Calculated properties

At the binary-encounter-Bethe (BEB) theory on Hartree-Fock orbitals with an ωB97M-V threshold level, gaseous CI2 (name: diiodomethylene) (remark: not checked against measurements) shows a total electron ionization cross section at 70 eV of 12.0 Å², a total electron ionization cross section at 100 eV of 11.0 Å², a total electron ionization cross section at 200 eV of 8.08 Å², a total electron ionization cross section at 500 eV of 4.46 Å² and a total electron ionization cross section at 1000 eV of 2.63 Å². At the PBE0-D3(BJ)//ωB97X-D3(BJ) level, the gas-phase dissociative ionization e⁻ + BH2(tBu) → BH(tBu) + H⁺ + 2 e⁻ (remark: not checked against measurements) shows a reaction threshold energy from thermochemistry at 0 K of 17.91 eV. According to r2SCAN, an O vacancy with added F near the interface of amorphous Al2O3 on amorphous InGaZnO4 (2.5 Å into the amorphous InGaZnO4 from interface 2) (remark: one site in one model; a nearby site is lower; a lower state of another sort isn't counted; a lower structure may be missing; not checked against measurements) has a binding energy (positive if bound) relative to interstitial F 6.3 Å into the amorphous InGaZnO$_{4}$, Fermi level at the VBM of amorphous InGaZnO$_{4}$ of 0.91 eV and an E$_{b}$ (positive if bound) vs. interstitial F 6.3 Å into amorphous InGaZnO$_{4}$, E$_{F}$ at mid-gap of amorphous InGaZnO$_{4}$ of 1.69 eV. At the PBEsol on HSE06 geometries level, a B substitutional on Si adjacent to a C self-interstitial in 4H-silicon carbide (4H polytype, charge 0, spin 1/2, on the hexagonal site of Si, about Cs symmetry, nucleus: C with 1 C at 1.52 Å and 3 Si at 1.84 to 1.94 Å, 1.52 Å from the atom with the most spin) shows a carbon-13 contact hyperfine coupling of -15.9 MHz, a dipolar ¹³C hyperfine coupling constant T (A∥ = a$_{iso}$ + 2T) of -1.38 MHz and an integrated spin magnetization in the atom's Voronoi volume of 0.022 electrons. At the r2SCAN on r2SCAN+rVV10 geometries level, the reaction Si-O + HF → Si-F + H-O of one molecule with one Si-O bond in methyl-terminated OSG (SiCOH) with Me/Si ≈ 0.33 (Si$_{30}$C$_{10}$O$_{55}$H$_{30}$ cell) (local geometry of one site selected for a low transition state: Si–O 1.63 Å, Si–O–Si 127°, 4 O nearest neighbours at the attacked Si, 2 Si at the leaving O) (remark: the same calculation in r2SCAN+rVV10 missed its lab check on reaction energies; the glass is a bond-switching model) shows a reaction energy relative to the gas-phase molecule and the pristine glass (negative = exothermic) of -0.48 eV. At the transition-state theory on rev-vdW-DF2//r2SCAN+rVV10 level, the reaction toluidine → C7H8N* + H* (by N-H scission; toluidine = p-toluidine) on bare Ru(0001) (1.01 nm² cell, gas at 10 Pa) (remark: this method missed its lab check on sticking probabilities; with estimated vibrations) shows a log10 k$_{fwd}$ (k$_{fwd}$ in s⁻¹, adsorbed reactant) at 250 °C of 6.2. At the r2SCAN level, Al on Zn's site next to N on O's site in InGaZnO4 (P2/m) (Ga and Zn ordered in rows, charge 0, on the O site with 2 Ga at 1.89 to 1.90 Å and 2 Zn at 1.99 to 2.34 Å, atom: Ga with 1 N at 1.89 Å and 3 O at 1.89 to 1.90 Å, 1.9 Å from the defect) shows a net Bader charge on Ga in the ground state of 1.81 e and a Bader charge difference Δq of Ga (defective minus pristine crystal) of -0.12 e. According to HSE06 on r2SCAN geometries, an In atom (with a share of the trapped electrons; neighbours O at 2.08, 2.09, 2.27 and 2.31 Å; nearest metal In at 2.83 Å; 2.79 Å from the defect) at interstitial H (charge -1; as a hydroxyl; nearest metals In at 2.6 Å, In at 2.7 Å, In at 2.8 Å, In at 2.8 Å and In at 3.1 Å) in a-In$_{2}$O$_{3}$ (remark: such values missed their lab check, which had only other elements; a learned potential made the glass; it may ionize in a larger cell; metals trap two of the electrons, and in HSE06 such forms are almost never as stable as charge +1; includes a lasting rearrangement of the glass) has a QCC C_Q for In-115 of 332 MHz and a quadrupolar asymmetry of 0.80.